Fe3Ru6Ti2HfC3 [C2/m] by vdW-DF2 (remark: doubtful: it includes the strain energy of another functional's geometry) -> formation energy referenced to the P4/mmm phases of HfRu2FeC and TiRu2FeC 2.922 meV atom⁻¹